HSEsol run on InGa2AlSb4 (space group P1), P1 ordering, 67% unlike pairs (remark: doubtful: it includes the strain energy of another functional's geometry) finished: energy relative to the ordered Cm structure = 0.302 meV atom⁻¹
GFN1-xTB (tight binding) run on In5NP3As (space group Cc), Cc order with 47% unlike pairs finished: energy relative to the ordered Cm structure = -0.303 meV atom⁻¹
DFT-HSE06 run on Li3PSeS3 (space group Aem2) (remark: doubtful: it includes the strain energy of another functional's geometry) finished: energy relative to the ordered Cm structure = 0.784 meV atom⁻¹
HSEsol run on ordered Sc0.5Al0.5N (space group R-3m) (remark: doubtful: it includes the strain energy of another functional's geometry) finished: energy relative to the ordered Cm structure = -28.29 meV atom⁻¹
PBEsol+D3(BJ) run on ordered Zn0.25Cd0.75S (space group Cm), P1 ordering, 46% unlike pairs (remark: doubtful: it includes the strain energy of another functional's geometry) finished: energy relative to the ordered Cm structure = -6.208 meV atom⁻¹
PET-OMat-S (machine-learned potential) run on Ga4PAs2Sb (space group P1), P1 ordering, 80% unlike pairs finished: energy relative to the ordered Cm structure = -2.260 meV atom⁻¹
DFT-PBEsol run on Ga3PAs2 (space group Cm), Imm2-type ordering finished: energy relative to the ordered Cm structure = -2.094 meV atom⁻¹
revPBE run on AlGa3As2Sb2 (space group P1), P1 order with 46% unlike pairs (remark: doubtful: it includes the strain energy of another functional's geometry) finished: energy relative to the ordered Cm structure = -6.320 meV atom⁻¹